Calculated properties

crystal, symmetry, case, method, remark, result
the gas-phase reaction MoEt4 → MoHEt3 + C2H4, -, -, PBE0-D3(BJ), not checked against measurements, "ΔH(298 K) of reaction 138.7 kJ mol⁻¹; reaction entropy ΔS_r (298 K, 1 bar) 166 J/(mol K)"
gaseous BCl3(OH2)⁻, -, "doublet, in loosely held pieces, anion of: aquatrichloroboron", ωB97X-D3(BJ), -, ZPE correction 0.605 eV; lowest harmonic frequency 57 cm-1; highest harmonic frequency ω_max 3899 cm-1
the reaction cyclo[CH(SiI3)CHCHCHCH]* → (Cp)* + SiI3* on Sc/Si-terminated ScSi(010) (axes c < a < b), -, -, optB88-vdW//rev-vdW-DF2, "the same calculation in rev-vdW-DF2 missed its lab check; it probably has a faster way to split; only an estimate, as no saddle converged; a reactant or product has no intact minimum", "apparent activation barrier, referenced to the gas-phase reactant -1.64 eV"
bare (111) facet of Cu2O, -, "reaction Cu* + HCOOH(g) → Cu vacancy holding 1 H + Cu(HCOO)(g) at a top Cu atom (originally bonded to 1 O), A = 1.24 nm² per surface cell", rev-vdW-DF2//r²SCAN+rVV10, r2SCAN+rVV10 missed its lab check on which materials etch; its electronic state is in doubt, ΔE_rxn per atom removed (overall reaction) 2.06 eV
amorphous SiO2 with 4.1 OH/nm², -, "reaction O-H* + HfCp(NMe2)3 → O-Hf(C5H5)(NMe2)2* + HNMe2 (HfCp(NMe2)3 = (cyclopentadienyl)tris(dimethylamido)hafnium) at a full inhibitor layer of HCOOH (bound by HCOOH + OH* → CHO2* + H2O; 4.1 per nm²), less one molecule per cell,, 1.45 nm² periodic slab, gas held at 10 Pa", transition-state theory on r²SCAN+rVV10, "not checked against measurements; from a constrained structure, not a true saddle; one patch of a glass that a learned potential made; other bonds change too; the slab has a lower form; with estimated vibrations", "log10 k_r (reverse reaction, k_r in s⁻¹) at 250 °C 10.8; log10 of the reactive sticking coefficient at 250 °C 0.0"
an isolated pair of neutral Se and Xe atoms, -, lowest electronic state found, scalar-relativistic r²SCAN, -, ε_HOMO(R = 3.5 Å) -5.84 eV
the gas-phase reaction HfCp2Cl2 + SiH3NHSiH3 → Hf(N(SiH3)2)Cp2Cl + HCl, -, second reactant: a molecular model of an imide bridge; surface modeled: silicon nitride, PBE0-D3(BJ)//ωB97X-D3(BJ), not checked against measurements, molar reaction enthalpy Δ_rH at T = 298 K 82.1 kJ mol⁻¹
one Ag atom on free-standing pristine hexagonal bilayer SiO2, -, "where it lands, in a periodic sheet of 84 atoms", r²SCAN+rVV10, -, HOMO energy referenced to vacuum at the atom-bearing face -4.59 eV; lowest unoccupied molecular orbital (LUMO) energy with respect to the vacuum on the atom's side of the sheet -3.37 eV
isolated Br⁰–In⁰ atom pair, -, lowest-energy spin-unrestricted solution found, scalar-relativistic r²SCAN, -, ⟨S²⟩ at 2.2 Å 0.00
substitutional defect Ge_S in an unsupported 2H-MoS2 sheet one monolayer thick, -, -, r²SCAN+rVV10, -, most stable charge state for E_F at midgap 0.00 e
gas-phase reaction CuCp(OH2) → CuCp + H2O, -, -, PBE0-D3(BJ), this method missed its lab check, "bond dissociation enthalpy at 298 K 84.7 kJ mol⁻¹; reaction entropy ΔS_r (298 K, 1 bar) 111 J/(mol K)"
reaction Ru(PhEt)(chd)* → Ru(PhEt)* + chd* on Ru(0001) precovered with 5.0 H per nm², -, "1.59 nm² cell, PhEt: ethylbenzene, chd: 1,3-cyclohexadiene", harmonic transition-state theory on r²SCAN+rVV10//rev-vdW-DF2, "the same calculation in rev-vdW-DF2 missed its lab check on clean surfaces' barriers; the search may have missed a lower arrangement of the layer; no saddle, and the path may rise further; may be too fast, as any rise to the separated fragments isn't counted", "log10 k_f(200 °C) in s⁻¹ -19.8; log10 k_f(300 °C) in s⁻¹ -14.2; log10 k_f(400 °C) in s⁻¹ -10.2; log10 of the reactive sticking probability at 300 °C, assuming no blocking by the layer -11.9"
"free-standing α-Al2O3(0001) slab (corundum, R-3c) with 5 cation layers", -, "indices in the a, b, c = 4.8, 4.8, 13.0 Å setting, adsorbate-free", one-shot HSE06 on r²SCAN+rVV10 orbitals and geometries, not checked against measurements; the k-mesh can miss a band edge, ionisation potential averaged over the two faces 7.45 eV; electron affinity averaged over both surfaces 1.23 eV; calculated energy band gap (counting any surface states) 6.2 eV
amorphous-phase InGaZnO4, -, "Zn atom (bonded to 4 O; to 3 O without the defect; 2.28 Å from the defect) at interstitial H (charge -1; as a hydroxyl; nearest metals Zn at 2.3 Å, Zn at 2.5 Å, Ga at 2.6 Å, Zn at 2.6 Å and Ga at 2.7 Å)", LAK on r²SCAN geometries, "such values missed their lab check; a learned potential made the glass; metals trap two of the electrons, and in HSE06 such forms are almost never as stable as charge +1", nuclear quadrupole coupling constant C_Q of ⁶⁷Zn 9.8 MHz
silicon-I, -, Rh_{Si} defect, r²SCAN with HSE06 band edges, a charge may not be stable, lowest stable net charge -1 e
In4AsP3, No. 215, "Ti_{i} defect, ordered phase of the alloy", DD-RSH-CAM, a lower state may be missing; this method missed its lab check on levels, emission FWHM at room temperature for electron capture in charge state +3 0.23 eV
transition state for formation of MoO2(SiCl3)Cl and SiCl4 from MoO2Cl2 and Si2Cl6 by homogeneous vapor-phase silylation, -, S = 0 pathway, ωB97X-D3(BJ), -, imag. freq. (abs. value) 115 cm-1; molybdenum–silicon interatomic distance for the additional bond joining the reactants 3.08 Å; Mayer bond order of the additional Mo–Si bond between the two reactants 0.22; molybdenum–chlorine interatomic distance for the additional bond joining the reactants 2.77 Å; Mayer bond order of the additional Mo–Cl bond between the two reactants 0.33; Hirshfeld charge of the first reactant fragment -0.03 e
amorphous phase of In-Ga-Zn-O with 4:1:1 cation stoichiometry, -, "O atom (neighbours Ga at 1.87 Å (which has 5 O), In at 2.10 Å (6 O), In at 2.10 Å (5 O); 2.39 Å from the defect) at an O vacancy (charge +2; the missing O was bonded to 3 In and 1 Zn; nearest metals In at 2.4 Å, In at 2.4 Å, In at 2.5 Å, Zn at 2.5 Å and Zn at 3.2 Å)", LAK ΔSCF on r²SCAN geometries, "not checked against measurements; a learned potential made the glass; without the cell's charged background, about 0.2 eV higher per unit of positive charge", O 1s core-level binding energy shift relative to the O average in the defect-free film 0.63 eV
clean Ir(111) surface, -, "F atom (bonded to Ir of the surface) of reacted SF4 (split into F3S (on Ir) and F (on Ir)), coverage = 0.98/nm2", PBEsol ΔSCF on r²SCAN+rVV10 geometries, "its lab check passed, but had no case like this; other products may be lower", F 1s core-level binding energy relative to E_F (calibrated against one experimental peak) 681.89 eV
amorphous oxide of In and Zn in the atomic ratio 1:3, -, "In atom (bonded to 5 O; 3.37 Å from the defect) at an O vacancy (charge +2; the missing O was bonded to 1 In and 3 Zn; nearest metals Zn at 2.1 Å, In at 2.2 Å, Zn at 2.3 Å, Zn at 2.4 Å and In at 3.4 Å)", r²SCAN, "such values missed their lab check, which had only other elements; a learned potential made the glass; includes a lasting rearrangement of the glass", ¹¹⁵In quadrupolar coupling constant C_Q -101 MHz; η (EFG) 0.33
interstitial oxygen in amorphous indium zinc oxide (In:Zn = 1:2), -, averaged over sites, HSE06 (relaxed in HSE06), "a learned potential made the glass; not checked against measurements, and a related check on crystals missed", defect correlation energy U_eff -0.88 eV
bare W(110) surface, -, "ordered monolayer of the phosphonic acid C8H19O3P (R-PO(OH)2 → RPO3H* + ½ H2, R = octyl), 1-molecule cell, 4.72 molecules/nm²", rev-vdW-DF2, this kind of calculation missed its lab check; such changes were mostly too negative, coating-induced work function change -3.15 eV
the reaction N2H4* + Cl* → NH2NH* + HCl* on Mo(110) precovered with 5.3 Cl per nm², -, 1.12 nm² cell, rev-vdW-DF2, "this method missed its lab check on clean surfaces' barriers; the layer rearranges into a higher form than its reference, and a lower one may exist; the clean surface's value is doubtful", "change in apparent activation energy relative to the clean surface, both measured from the gas phase 0.22 eV"
gaseous LiBr, -, name: lithium bromide, ωB97M-V without VV10//ωB97X-D3(BJ), not checked against measurements, isotropic static electronic polarizability 5.43 Å³
gaseous SiCl3(NH3)⁺, -, "singlet, cation of: amminetrichlorosilicon", ωB97X-D3(BJ), -, ZPE correction 1.271 eV; lowest harmonic frequency 155 cm-1; highest harmonic frequency ω_max 3511 cm-1
monoclinic hafnium oxide, No. 14, "Co_{Hf} defect, overall spin moment 2 μB when the defect charge is +1, 3 μB when it is 0, metastable arrangement when it is 0", HISS, the same atoms are lower as another defect; the spin is unsure; a lower electronic state was found; such values missed their lab check, emission FWHM at 0 K for electron capture in charge state +1 0.61 eV
"initially bare Al(110), after adsorbing 4.4 I per nm²", -, "removal of one surface atom as Al(g), 0.90 nm² cell", RPBE//r²SCAN+rVV10, not checked against measurements; an upper bound, "removal energy at the easiest site found, with any ligands taken from the surface 3.35 eV"
the gas-phase dissociative electron attachment e⁻ + AlMe(SMe) → Al(SMe) + CH3⁻, -, -, PBE0-D3(BJ)//ωB97X-D3(BJ), not checked against measurements, 0 K thermochemical limit for the reaction 1.90 eV
clean Cu(111) surface, -, "reaction RuO4 → RuO3* + O* at a full inhibitor layer of 2,2,6,6-tetramethyl-3,5-heptanedione (enol) (bound by Hthd → C11H19O2* + ½ H2; 1.3 per nm²), less one molecule per cell,, slab cell with a surface area of 1.48 nm²", r²SCAN+rVV10, "the inhibitors move aside, over an unknown barrier", reacting Ru-O distance at the transition state 2.72 Å; reacting Ru-Cu distance at the transition state 2.59 Å; reacting O-Cu distance at the transition state 1.86 Å
w-aluminum nitride, -, "Al_{N} defect, charge 0, spin 1, about C3v symmetry, nucleus: N with 4 Al at 1.87 to 1.92 Å, 3.17 Å from the atom with the most spin, mean of 6 alike", DD-PBE0 on HSE06 geometries, "the sign means little, as η is near 1", ¹⁴N NQCC 0.36 MHz
SiH2CH2CHCH2(ads) → SiHCH2CHCH2(ads) + H(ads) on CoSi2(110) with mixed Co/Si termination, -, -, RPBE//rev-vdW-DF2, not checked against measurements; the surface itself rearranges, ΔE_r (each adsorbed species calculated separately) 0.00 eV
the gas-phase insertion TiCl4 + SiCl2 → Ti(SiCl3)Cl3, -, -, PBE0-D3(BJ)//ωB97X-D3(BJ), the same calculation in ωB97M-V missed its lab check on activation energies; a lower saddle may exist, activation enthalpy at 298 K relative to the separated reactants on the singlet surface -13.3 kJ mol⁻¹